Simulation summary

ionizing collision of an electron with a free SnFCl2 molecule producing SnCl2 + F⁺ + 2e / r²SCAN-D4//ωB97X-D3(BJ) (remark: not checked against measurements) / 0 K thermochemical threshold energy 20.58 eV
•Ga≡N3 defect near the Al2O3/Al0.25Ga0.75N(0001) interface, 0.9 Å into the Al0.25Ga0.75N from interface 1, the Ga face, (0001), of Al0.25Ga0.75N against Al2O3, total charge 0, reaction: Ga• + HF → Ga-F + H / HISS (remark: one path at one site in one model; the released atom ends up bonded, not free; the reactants have a lower arrangement; not checked against measurements) / energy of the reaction-path starting point relative to the neutral dangling bond and HF at infinite separation 0.45 eV
e + LaHCl2 → Cl + LaHCl+ + 2e (dissociative ionization, gas phase) / B2GP-PLYP-D3(BJ)//ωB97X-D3(BJ) (remark: not checked against measurements) / 0 K thermochemical threshold energy 11.09 eV
zinc-blende Ge0.5Si0.5, Ga incorporated on the Si sublattice (Ga_{Si}), ordered approximant, net defect charge -1 e, 1×10²⁶ defects/m³, e-ph scattering omitted / r²SCAN + T-matrix and Boltzmann transport (remark: this method missed its lab check on dopants that give free carriers; the real, disordered material conducts heat much less well) / mean phonon-defect scattering rate τ⁻¹ at 0.5 THz from the mass perturbation V_M alone 0.0032 ns⁻¹ / mean phonon-defect scattering rate τ⁻¹ at 1 THz from the mass perturbation V_M alone 0.058 ns⁻¹ / mean phonon-defect scattering rate τ⁻¹ at 1.5 THz from the mass perturbation V_M alone 0.38 ns⁻¹ / mean phonon-defect scattering rate τ⁻¹ at 2 THz from the mass perturbation V_M alone 2.0 ns⁻¹ / mean phonon-defect scattering rate τ⁻¹ at 3 THz from the mass perturbation V_M alone 19 ns⁻¹ / mean phonon-defect scattering rate τ⁻¹ at 4 THz from the mass perturbation V_M alone 10 ns⁻¹
[Al(SO4)(OH)(H2O)4](aq), octahedral, singlet, ligand bound by 1 sulfuryl O; ligand, in any protonation state: sulfate / ωB97M-V/SMD//B3LYP-D4 with no outer waters / Wiberg bond order from Al to the ligand's sulfuryl O 0.45 / WBI(Al–OH) 0.58 / minimum Al–water Wiberg bond order 0.32 / highest WBI among the Al–H2O bonds 0.35
polar dissociation of an isolated WHCl4 molecule to WCl4⁺ and H⁻ by electron impact / CCSD(T)//ωB97X-D3(BJ) (remark: not checked against measurements) / 0 K thermochemical threshold energy 9.32 eV
the gas-phase ion-pair formation e⁻ + CoOBr2 → CoOBr⁺ (rearranged) + Br⁻ + e⁻ / B2GP-PLYP-D3(BJ)//ωB97X-D3(BJ) (remark: not checked against measurements) / 0 K thermochemical threshold energy 7.71 eV
gas-phase dissociation Ta(iPr)Cl4⁺ → Ta(iPr)Cl3 + Cl⁺ / ωB97M-V//ωB97X-D3(BJ) (remark: not checked against measurements) / dissociation energy at 0 K 8.31 eV
a-InGaZnO4 at a low density of 5.24 g/cm³, O atom (bonded to 2 In and 2 Zn at 1.98 to 2.19 Å), sample 5, generated by quenching, no defect introduced / r2SCAN (remark: such values missed their lab check; a learned potential made the glass) / NQCC C_Q for ¹⁷O 2.38 MHz / electric-field-gradient (EFG) asymmetry η 0.17
Ga vacancy near the interface of Al2O3 on GaN(0001), 3.4 Å into the GaN from interface 1, the Ga face, (0001), of GaN against Al2O3, at a site bonded to 4 N, Fermi level at the VBM of GaN, against α-Ga / r2SCAN (remark: one site in one model; the defect moves or rebonds away from this site; includes a wider rearrangement of the stack; not checked against measurements) / E_f (q = +1) 7.07 eV
gas-phase dissociative ionization e⁻ + SiMe3Et → SiMe2Et⁺ + CH3 + 2 e⁻ / CCSD(T)//ωB97X-D3(BJ) (remark: not checked against measurements) / 0 K thermochemical threshold energy 10.11 eV
dissociation of Ta(NH2)Cl3* into Ta(NH)Cl3* and H* on N-terminated ε-TaN(10-11) / r²SCAN+rVV10//rev-vdW-DF2 (remark: the same calculation in rev-vdW-DF2 missed its lab check; the saddle is mainly another motion than the bond's breaking; further bonds break past the saddle) / activation barrier relative to the adsorbed reactant 0.97 eV